DFT results

We ran r²SCAN+rVV10 on Rb2Co3Ga13 (space group No. 63) and found that its calculated band gap is 0.0 eV.